a single Mo adatom on Al(111) with Ag in a quarter of its top layer was studied in r²SCAN+rVV10 (remark: the adatom is metastable, as it's lower once it enters or rearranges the surface; functionals disagree on its spin; the added element's arrangement is assumed), where its d$_{min}$(adatom–Al) at the lowest-energy adsorption site equals 2.56 angstrom, its perpendicular height over the clean surface's highest atom, in the most favorable site equals 1.85 angstrom and its absolute Hirshfeld spin moment of the adatom at its most stable site equals 3.23 μ_B.